{"compound": "ScSbGe2Se5", "space_group": "P3m1, trigonal", "method": "rVV10", "remark": "doubtful: the cell and its end members may not have kept one structure", "formation energy referenced to the P-3m1 phases of Sc2Ge2Se5 and Sb2Ge2Se5 [meV atom⁻¹]": -6.765}